Computed values

Within r2SCAN, In4CdSb4Se (Cm) is found to have a net moment of 0.00 μB per atom.
Sc2SiSe (I41/amd) was studied in r2SCAN+rVV10, where its bulk modulus equals 85 GPa.
Within HSE06, SnZnRb2Te4 (I-4) is found to have a volume of 40.4 Å³ per atom.
NiCuS2 (Cmc2_1) was studied in r2SCAN+rVV10, where its largest atomic moment equals 0.42 μB, its magnetisation equals 0.00 T, its size of the spin polarisation at Fermi level equals 0.00 % and its lead of parallel spins over the best other order equals -10 meV per magnetic atom.
USrBa2O6 (P2_1/c) was studied in r2SCAN+rVV10, where its elongation of the equilibrium shape equals 1.03, its flatness of the equilibrium shape equals 1.026, its share of the equilibrium shape on its main form of face equals 29 %, its mean surface energy of the equilibrium shape equals 1.08 J/m², its formation energy of a 5 nm particle equals -3.246 eV per atom and its sphericity of the equilibrium shape equals 0.95.
The (311) surface of Hf2MoIr (Fm-3m) was studied in the study of adsorption in HSE06+D4 (starting from r2SCAN's structures), where its adsorption energy of H by HSE06+D4 equals -1.20 eV.
Cu3Pt9B5 (P-62m) was studied in r2SCAN, where its energy of formation equals -0.25 eV per atom.
In2IrNd (Cmcm) was studied in r2SCAN+rVV10, where its volume equals 22.4 Å³ per atom.
Within r2SCAN, SnAg4 (I4/m) is found to have a density of 9.89 g/cm³, an energy above competing phases of 26 meV/atom, a cohesive energy of 2.92 eV/atom and a states at Fermi level of 0.26 per eV per atom. In experiments on SnAg4 (Mg type (hP2), P63/mmc), the density is 10 g/cm³.
NiCoB (Fmmm) was studied in r2SCAN+rVV10, where its bulk modulus equals 271 GPa.
AgSbSe3 (Pnma) was studied in r2SCANh, where its net moment equals 0.00 μB per atom.
Ta3InO9 (P2_1/m) was studied in HSE06, where its calculated band gap equals 4.63 eV.
Within r2SCAN+rVV10, CdSHBr (P6_3mc) is found to have a density of 4.34 g/cm³, an energy above competing phases of 13 meV/atom and a cohesive energy of 2.70 eV/atom.
the (102) ZnSrAsF surface (P4/nmm) was studied in r2SCAN, where its ionization potential equals 3.56 eV.
Within r2SCAN, from the Fermi surface, CaAl3 (P63/mmc) is found to have a mean plasma frequency of 4.21 eV.
Na2LiAlF6 (P21/c) was studied in HSE06, where its calculated least direct gap equals 10.05 eV.
Within HSE06, AlZnSbTe (R3m) (remark: without spin-orbit coupling) is found to have a calculated band gap of 0.09 eV.
Within r2SCAN, the (210) surface of MgCd3S4 (P-43m) is found to have a surface energy of 0.64 J/m².
Ti35Sn (P-6m2) was studied in r2SCAN, where its bulk modulus equals 118 GPa.
Bi2(TeO3)3 (P21/c) was studied in HSEsol, where its energy of formation equals -1.07 eV per atom.
Heusler ScPd2In (Fm-3m) was studied in r2SCAN, where its volume equals 17.4 Å³ per atom.
Within the study of adsorption in HSE06 (starting from r2SCAN's structures), the (100) surface of NaGdO2 (I41/amd) is found to have an adsorption energy of CO by HSE06 of -0.61 eV.
Within the filling of voids (r2SCAN), Cu2CaO4 (I4_1/a) (element: Li) is found to have a Li atoms taken up per formula unit of 4.
ZnCd4S5 (R3m) was studied in r2SCAN, where its volume equals 24.2 Å³ per atom.